Calculated properties

NaLiMg2I6 (Cm, No. 8)
functional: PBEsol
remark: without LO-TO splitting
ω_max(Γ): 285 cm⁻¹

Cu2CaGeTe4 (I-42m, No. 121), -1.6% equibiaxial strain in (100)
functional: HSE06
remark: without LO-TO splitting
ω_max(Γ): 239 cm⁻¹

In2Al3Sb5 (I-4m2)
functional: PBEsol
remark: without LO-TO splitting
ω_max(Γ): 319 cm⁻¹

2H-BaNiO3 (P63/mmc)
functional: PBEsol
remark: without LO-TO splitting
ω_max(Γ): 642 cm⁻¹

Al4P2AsSb (P3m1, No. 156)
functional: r2SCAN
remark: without LO-TO splitting
ω_max(Γ): 434 cm⁻¹

In3Al2As3Bi2 (R3m)
functional: PET-OMat-S+D3(BJ) (machine-learned potential)
remark: without LO-TO splitting
ω_max(Γ): 344 cm⁻¹

NbRh3 (Pm-3m), -3% biaxial strain in the (111) plane, other dimensions held
functional: PBEsol
remark: without LO-TO splitting
ω_max(Γ): 276 cm⁻¹

LaAuSn (P6_3mc, No. 186)
functional: HSE06
remark: without LO-TO splitting
ω_max(Γ): 155 cm⁻¹

CaPtN (P4_2/mmc, No. 131), +1.5% equibiaxial strain in (110)
functional: HSE06
remark: without LO-TO splitting
ω_max(Γ): 891 cm⁻¹

Be4ZnS5 (R3m)
functional: SevenNet-l3i5+D3(BJ) (machine-learned potential)
remark: without LO-TO splitting
ω_max(Γ): 635 cm⁻¹

In3NAs2 (P3m1, No. 156)
functional: r2SCAN
remark: without LO-TO splitting
ω_max(Γ): 495 cm⁻¹

cuprite (red copper oxide), at p = 4 GPa
functional: r2SCAN
remark: without LO-TO splitting
ω_max(Γ): 678 cm⁻¹
experiment: Cu2O (Pn-3m) at ambient pressure: highest zone-centre phonon 79 meV (Γ4- (Γ15-) mode)

Sc2Zr2FeRuCo2 (I4mm, No. 107)
functional: HSE06
remark: without LO-TO splitting
ω_max(Γ): 316 cm⁻¹

Au2Ag2SnSb (I4mm, No. 107), cell parameters taken from Au2Cu2SnSb
functional: PBEsol
remark: without LO-TO splitting
ω_max(Γ): 215 cm⁻¹

Y8Si5C (I-4, No. 82), +1.2% equibiaxial strain in (001)
functional: PET-OMat-S (machine-learned potential)
remark: without LO-TO splitting
ω_max(Γ): 341 cm⁻¹

AgAl3As2Se2 (P-4m2, No. 115)
functional: PBEsol
remark: without LO-TO splitting
ω_max(Γ): 392 cm⁻¹

La2NiZn (Amm2, No. 38)
functional: PET-OMat-S (machine-learned potential)
remark: without LO-TO splitting
ω_max(Γ): 169 cm⁻¹

Rb2NaTcO4 (I-4, No. 82)
functional: r2SCAN+D3(BJ)
remark: without LO-TO splitting
ω_max(Γ): 810 cm⁻¹

Nb6IrNi (Pm-3)
functional: PBEsol
remark: without LO-TO splitting
ω_max(Γ): 288 cm⁻¹

CsK2I3 (P-3m1, No. 164)
functional: r2SCAN
remark: without LO-TO splitting
ω_max(Γ): 125 cm⁻¹

SnZr3SeTe7 (Pm, No. 6)
functional: r2SCAN+D3(BJ)
remark: without LO-TO splitting
ω_max(Γ): 230 cm⁻¹

Hf2PdN (P63/mmc)
functional: PBEsol
remark: without LO-TO splitting
ω_max(Γ): 523 cm⁻¹

LiBaBi (P-6m2, No. 187)
functional: PBEsol
remark: without LO-TO splitting
ω_max(Γ): 337 cm⁻¹

H3S2 (P1, No. 1)
functional: r2SCAN+D3(BJ)
remark: without LO-TO splitting
ω_max(Γ): 2675 cm⁻¹